Simulation summary

rev-vdW-DF2//r²SCAN+rVV10 gives the CHF3/anatase TiO2(101) adsorption system with a bare substrate (coverage 0.86 per nm², intact) (remark: not checked against measurements) an adsorption energy (negative if bound) of -0.38 eV. HSE06 on r²SCAN+rVV10 geometries predicts that TiO2 (brookite, 3 Te in place of Ti per 8 f.u. cell) (one quasi-random cell, stress-free) (remark: the same calculation in r2SCAN+rVV10 missed its lab check; these methods wrongly put other TiO2 phases below rutile; the brookite cell's phonons weren't tested) has an energy relative to the rutile phase of -133.8 meV per formula unit. r²SCAN+rVV10 predicts that an inhibitor layer of methoxytrimethylsilane (bound by SiMe3(OMe) → SiC4H11O* + ½ H2) on bare Ru(0001) (1.57 nm² cell) (remark: this method missed its lab check on layers' densities and losses) has a reaction energy per added molecule (from 0 to 0.6 per nm²) of -1.23 eV. CCSD(T)//ωB97X-D3(BJ) gives the gas-phase dissociative electron attachment e⁻ + B(SiH3)2 → B(SiH3) + SiH3⁻ (remark: not checked against measurements; a structure keeps a stray imaginary mode) a thermochemical threshold energy at 0 K of 1.78 eV. HSE06 hybrid DFT predicts that the O-Zr pair (O_{i}–Zr_{Si}) in α-quartz SiO2 (space group No. 154) (charge +2, spin 1, about C1 symmetry, nucleus: O with 2 Si at 1.57 to 1.65 Å, 3.31 Å from the atom with the most spin) has an isotropic ¹⁷O hyperfine coupling a of -3.38 MHz, an axial ¹⁷O hyperfine coupling b (A∥ = a + 2b) of -1.36 MHz, a quadrupole coupling eQVzz/h of ¹⁷O of -5.20 MHz, a field-gradient asymmetry η of 0.31, a net spin on the atom (in its Voronoi cell) of 0.012 electrons and a net s spin on the atom (in its PAW sphere) of 0.001 electrons. r²SCAN+rVV10 gives O-deficient, Eu-doped monoclinic HfO2 (P21/c), 6.25% of cation sites holding Eu and 1.56% of O sites empty for charge neutrality (stress-free, one quasi-random Hf30Eu2O63 cell) (remark: not checked against measurements) a mean optical permittivity of 4.52. r²SCAN+rVV10 gives the reaction Si-N + HBr → Si-Br + H-N of one molecule with one Si-N bond in Si2N2O glass (at one 1.73 Å bond picked for a low transition state, with the attacked Si bonded to 1 O and 3 N, and the leaving N to 3 Si at angles of 93° and 156° to the bond) (remark: a learned potential made the glass; the attacked bond doesn't fully break) a zero-point correction to the reaction energy (from the free gas and the empty glass) of 0.18 eV. RPBE//rev-vdW-DF2 gives the reaction AlH3(N(CH3)3)* → AlH2(N(CH3)3)* + H* on Al/Sc-terminated Al3Sc(111) precovered with 6.9 Cl per nm² (1.16 nm² cell) an energy of the transition state relative to the gas-phase reactant of 0.36 eV.